Within HSE06, a Si vacancy in Si-I (charge +1, spin 1/2, about D2d symmetry, nucleus: Si with 4 Si at 2.35 to 2.41 Å, 3.95 Å from the atom with the most spin, mean of 4 alike) (remark: the ground state is unsure; may not be the lowest state of this charge; not fully relaxed; not the lowest state that a search found; the isotropic part lacks core polarization) is found to have an isotropic ²⁹Si hyperfine parameter A$_{iso}$ of -4.65 MHz and an anisotropic ²⁹Si hyperfine constant b (A∥ = a + 2b) of -0.79 MHz.